r²SCAN predicts that Gd5 O12 Ru2 [C2/m] has a ΔG(*OH) of 0.26 eV, an oxygen evolution overpotential η of 1.03 V, a ΔG_O* − ΔG_OH* of 1.01 eV and an absolute deviation of the OH* → O* reaction free energy from 1.6 eV of 0.59 eV. r2SCAN+U gives Fe2GeO4 [Fd-3m] a ΔG(*OH) of 0.37 eV, an oxygen evolution overpotential η of 0.59 V, a ΔG_O* − ΔG_OH* of 1.82 eV and an absolute deviation of the OH* → O* reaction free energy from 1.6 eV of 0.22 eV. r2SCAN+U predicts that O10 Sr1 V4 [P-1] has a ΔG(*OH) of 1.63 eV. r2SCAN+U gives laihunite (Fe3Si2O8) a ΔG(*OH) of 0.87 eV, an oxygen evolution overpotential η of 1.12 V and a ΔG_O* − ΔG_OH* of 0.76 eV. r2SCAN+U gives Fe1 O5 Ti2 [Cmcm] a ΔG(*OH) of 0.11 eV, an oxygen evolution overpotential η of 0.78 V and a ΔG_O* − ΔG_OH* of 1.38 eV. r2SCAN+U gives Cu1 Mg2 O8 V2 [P2_1/c] a ΔG(*OH) of 2.01 eV, a ΔG_O* − ΔG_OH* of 2.39 eV and an absolute deviation of the OH* → O* reaction free energy from 1.6 eV of 0.79 eV. r2SCAN+U predicts that Li2 Mn3 O7 [P-1] has a ΔG(*OH) of 0.96 eV, an oxygen evolution overpotential η of 0.67 V and a ΔG_O* − ΔG_OH* of 1.90 eV. r2SCAN+U gives Cr1 Ga1 O6 Sb1 [P4_2nm] a ΔG(*OH) of 1.27 eV, an oxygen evolution overpotential η of 0.53 V, a ΔG_O* − ΔG_OH* of 1.28 eV and an absolute deviation of the OH* → O* reaction free energy from 1.6 eV of 0.32 eV. r2SCAN+U predicts that monoclinic FePO4 [P2_1/c] has a ΔG(*OH) of 1.58 eV, an oxygen evolution overpotential η of 1.28 V and a ΔG_O* − ΔG_OH* of 2.51 eV. r2SCAN+U gives Mg1 O5 V2 [Cmcm] a ΔG(*OH) of -0.41 eV, an oxygen evolution overpotential η of 1.49 V, a ΔG_O* − ΔG_OH* of 0.81 eV and an absolute deviation of the OH* → O* reaction free energy from 1.6 eV of 0.79 eV. r2SCAN+U gives Ni1 O6 Sr2 W1 [P2_1/c] a ΔG(*OH) of 0.45 eV, an oxygen evolution overpotential η of 1.26 V, a ΔG_O* − ΔG_OH* of 2.49 eV and an absolute deviation of the OH* → O* reaction free energy from 1.6 eV of 0.89 eV. r2SCAN+U predicts that PrFeGe2O7 [P21/c] has a ΔG(*OH) of 0.87 eV, an oxygen evolution overpotential η of 1.15 V, a ΔG_O* − ΔG_OH* of 2.38 eV and an absolute deviation of the OH* → O* reaction free energy from 1.6 eV of 0.78 eV. r²SCAN gives perovskite YRuO3 a ΔG(*OH) of -0.71 eV, an oxygen evolution overpotential η of 1.15 V, a ΔG_O* − ΔG_OH* of 0.95 eV and an absolute deviation of the OH* → O* reaction free energy from 1.6 eV of 0.65 eV. r2SCAN+U gives beta-FeMoO4 [C2/m] a ΔG(*OH) of 0.97 eV and a ΔG_O* − ΔG_OH* of 2.27 eV. r2SCAN+U predicts that Mg1 Mo2 O4 [Fd-3m] has a ΔG(*OH) of -1.56 eV, an oxygen evolution overpotential η of 2.21 V, a ΔG_O* − ΔG_OH* of 0.05 eV and an absolute deviation of the OH* → O* reaction free energy from 1.6 eV of 1.55 eV. r²SCAN predicts that O5 V2 [Pnma] has a ΔG(*OH) of 1.79 eV, an oxygen evolution overpotential η of 1.25 V, a ΔG_O* − ΔG_OH* of 2.48 eV and an absolute deviation of the OH* → O* reaction free energy from 1.6 eV of 0.88 eV.